DFT results

| Compound | Case | Method | Remark | Stable charge state at the a-InGaZnO$_{4}$ VBM [e] | q(E$_{F}$ = E$_{CBM}$), a-InGaZnO$_{4}$ [e] |
|---|---|---|---|---|---|
| interstitial O near the interface of amorphous Al2O3 on amorphous InGaZnO4 | 3.0 Å into the amorphous InGaZnO4 from interface 2, bonded to 1 In + 1 O + 1 Zn at charge 0, bonded to 1 Al + 2 In + 1 Zn at charge -2 | HISS | one site in one model; shallow levels aren't counted; includes a wider rearrangement of the stack; its depth differs with its charge | 0.00 | -2 |
| substitutional C on the O site plus added F near the a-SiO$_{2}$/a-InGaZnO$_{4}$ heterointerface (interface model 2) | 3.7 Å into the a-InGaZnO$_{4}$ from interface 1 | TASK | one site in one model; shallow levels aren't counted; includes a wider rearrangement of the stack | 5 | 1 |